1. H-terminated Ge(100)-(2×1) (one H per dimer atom), etch step (*Ge)2(*GeH)GeH + NH3(g) → (*Ge)(*GeH)GeH(NH2) + *GeH (NH3 breaking the Ge-Ge back bond), simulation box with 1.28 nm² in-plane area: r2SCAN+rVV10 (remark: its k-points omit Γ, so the gap may be too wide) highest occupied level of the slab (before the step, relative to vacuum) -4.93 eV, lowest unoccupied level of the slab (before the step, relative to vacuum) -3.54 eV
2. BOC(CH3)(CHC(CH3)(O)) adsorbed on the Ru (0001) facet: optB88-vdW//rev-vdW-DF2 (remark: the same calculation in rev-vdW-DF2 missed its lab check; some starts fell apart, so it may be short-lived) formation energy (against BH3(g), H2O(g), CH4(g) and H2(g)) 1.99 eV
3. amorphous form of InGaZnO4, O atom (bonded to 1 In and 2 Ga; 3.13 Å from the defect) at interstitial H (charge +1; as a hydroxyl; nearest metals Ga at 2.4 Å, Zn at 2.5 Å, In at 2.7 Å, Ga at 2.8 Å and In at 3.1 Å): HSE06 on r2SCAN geometries (remark: such values missed their lab check; a learned potential made the glass) quadrupole coupling C_Q of ¹⁷O 4.24 MHz
4. V_O defect in the interface region of Si2N2O on Si(001), 2.3 Å deep in the a-Si2N2O layer measured from interface 2, bonded to 2 Si: r2SCAN meta-GGA (remark: one site in one model; shallow levels aren't counted) stable charge across the gap of Si 0.00 e
5. elemental iron (Fe) (Im-3m, No. 229), cleavage along a (110) plane doped with Cu at Fe sites, 1 Cu per 4 primitive in-plane unit cells (planar density 4.55 × 10¹⁴ cm⁻²), electrically neutral cell, fracture plane between layers initially 1.97 Å apart: r2SCAN on rescaled PBEsol geometries (remark: not checked against measurements) relaxed work of separation (both faces together) 4.66 J/m²
6. reaction between adsorbed Ir(CH2CHCH2)3 and one hydrogen adatom yielding surface-bound Ir(CH2CHCH2)2 and CH3CHCH2 on the Si-terminated (011) face of IrSi (axes chosen so that b < a < c): harmonic transition-state theory on rev-vdW-DF2 (remark: this method missed its lab check on barriers; DFT didn't follow the whole path) log10 of the forward rate constant in s⁻¹ (200 °C, per site at unit coverages) 2.9, log10 of the forward rate constant in s⁻¹ (300 °C, per site at unit coverages) 4.7, log10 of the forward rate constant in s⁻¹ (400 °C, per site at unit coverages) 6.1, log10 of the backward rate constant in s⁻¹ (300 °C, per site at unit coverages) -8.5
7. bare TiN(100), reaction Mo(MeCp)(CO)2(NO) → O* + C8H7MoNO2* (Mo(MeCp)(CO)2(NO) = dicarbonyl(methylcyclopentadienyl)(nitrosyl)molybdenum) at a full inhibitor layer of bis(dimethylamino)dimethylsilane (bound by SiMe2(NMe2)2 → SiC4H12N* + C2H6N*; 1.1 per nm²), 1.78 nm² cell: r2SCAN+rVV10 (remark: its electronic state is in doubt) Bader charge of the reacting Ti atom at the transition state 1.95 e, Bader charge of the reacting N atom at the transition state -0.80 e, Bader charge of the reacting O atom at the transition state -0.84 e
8. a free-standing (010) film of 6 cation layers cut from monoclinic (P21/c) ZrO2, at -1.5% biaxial strain, bare: one-shot HSE06 on r2SCAN+rVV10 orbitals and geometries (remark: this method missed its lab check; the k-mesh can miss a band edge) ionisation energy (from the bulk band edge, mean of both faces) 8.99 eV
9. a-TiO2 with an OH site density of 4.1 sites/nm², reaction O-H* + Ru(EtCp)2 → O-Ru(EtCp)* + EtCpH (Ru(EtCp)2 = bis(ethylcyclopentadienyl)ruthenium) at a full inhibitor layer of aniline (bound by aniline + OH* → C6H6N* + H2O; 2.7 per nm²), less one molecule per cell,, 1.46 nm² slab cell, gas phase at 10 Pa: transition-state theory on r2SCAN+rVV10 (remark: not checked against measurements; an unconfirmed saddle; one patch of a glass that a learned potential made; with estimated vibrations) Arrhenius activation energy of the reaction from the adsorbed state (250 °C) 1.96 eV, log10 of the prefactor of the reaction from the adsorbed state in s⁻¹ (250 °C) 14.1, log10 of the rate constant of the reaction from the adsorbed state in s⁻¹ (250 °C) -4.8, log10 of the reverse rate constant in s⁻¹ (250 °C) 2.5, log10 of the reaction probability per collision (250 °C) -13.2
10. gas-phase electron-impact dissociative ionization SiHFClI + e⁻ → I⁺ + SiHFCl + 2e⁻: B2GP-PLYP-D3(BJ)//ωB97X-D3(BJ) (remark: not checked against measurements) thermochemical threshold energy at 0 K 13.49 eV
11. the aqueous cleavage of the Si-N bond of Si(NH2)2F-NHSiH3 (a cluster model of silicon nitride) by OH⁻, 1 further explicit water, etchant at 1 mol/L, associative path: ωB97M-V/C-PCM//B3LYP-D4 (remark: this method missed its lab check; with so few waters the separated reactants lie too high, so the etchant seems too reactive) Gibbs energy of the reactant complex relative to the separated reactants (25 °C) 13.2 kJ/mol, Gibbs energy of the first transition state relative to the separated reactants (Si-O forms, 25 °C) 29.6 kJ/mol, Gibbs energy of the first intermediate relative to the separated reactants (adduct, 25 °C) -39.8 kJ/mol, Gibbs energy of the second intermediate relative to the separated reactants (adduct, 25 °C) 10.6 kJ/mol, Gibbs energy of the product complex relative to the separated reactants (25 °C) -46.4 kJ/mol
12. monoclinic (P21/c) ZrO2 with Ti on 12.5% of the cation sites, clamped to the polar phase's (001) plane at 0% biaxial strain, in its own lowest orientation, one quasi-random Zr28Ti4O64 cell: HSE06 on r2SCAN+rVV10 geometries (remark: not checked against measurements) calculated band gap (counting any defect levels) 4.70 eV
13. 2H-WSe2 (P63/mmc) substitutionally doped with niobium to 5.0×10²⁰ cm⁻³ (3.12% of the tungsten sites), ordered uncharged dopants in a bulk layered crystal, r2SCAN+rVV10-optimized lattice of the undoped material, spin-orbit effects ignored: r2SCAN on r2SCAN+rVV10 geometries (remark: not checked against measurements) Fermi level below the valence band edge (undoped host with as many holes in rigid bands) 0.258 eV, density of states at the Fermi level (undoped host with as many holes in rigid bands) 4.2e+21 per eV per cm³
14. copper (Cu) (Fm-3m, No. 225), under uniaxial strain perpendicular to (110), in-plane lattice parameters fixed: DFT (PBEsol) (remark: past the first instability in r2SCAN) true tensile stress (at 15% tensile strain) 19.7 GPa, true tensile stress (at 18% tensile strain) 20.9 GPa, true tensile stress (at 21% tensile strain) 21.8 GPa, true tensile stress (at 24% tensile strain) 22.4 GPa, true tensile stress (at 27% tensile strain) 22.8 GPa, true tensile stress (at 30% tensile strain) 23.1 GPa
15. lone manganese atom on a free-standing one-layer 1T-SnS2 membrane with two S vacancies, one in each face and as near each other as possible: rev-vdW-DF2 on r2SCAN+rVV10 geometries (remark: the same calculation in r2SCAN+rVV10 missed its lab check; a lower state that displaces an atom of the sheet isn't counted) binding energy (at its deepest site, against the free atom, positive if bound) 3.68 eV, energy relative to an adatom on the pristine sheet (at its deepest site) -0.25 eV
16. diamond cubic elemental silicon, substitutional Te dopant adjacent to a substitutional B dopant, charge state +1, C_3v symmetry: HSE06 at r2SCAN's lattice mean distance from B to 3 Si neighbours (for the defect's B, 64-site cell, one k-point) 2.086 Å